cesium gold oxide Cs7Au5O2 in Immm, n-type carriers by HSE06 + spin-orbit coupling => Seebeck coefficient at 300 K and a carrier concentration of 1e+18 cm⁻³ -426 μV/K, Seebeck coefficient at 300 K and a carrier concentration of 1e+19 cm⁻³ -244 μV/K, Seebeck coefficient at 300 K and a carrier concentration of 1e+20 cm⁻³ -111 μV/K, Seebeck coefficient at 300 K and a carrier concentration of 1e+21 cm⁻³ -27 μV/K
Ca2P2O7 in P21/c, holes by HSE06 + spin-orbit coupling (remark: The holes are so heavy that they may hop rather than move in bands, which the calculation assumes) => (PF/τ)_max (300 K) 6.5 ×10¹⁰ W/(m K² s), (PF/τ)_max (600 K) 7.5 ×10¹⁰ W/(m K² s), (PF/τ)_max (900 K) 7.7 ×10¹⁰ W/(m K² s)
GePO3F in P2_1/c, absolute temperature 300 K by r2SCAN+rVV10 => median group velocity of heat-carrying phonons along the direction of highest thermal conductivity 2.2 km/s, median heat-carrier lifetime in the most thermally conductive direction 4.4 ps
zinc molybdenum nitride Zn3MoN4 in Pmn2_1 by r2SCAN => total (electronic + ionic) dielectric constant 14.0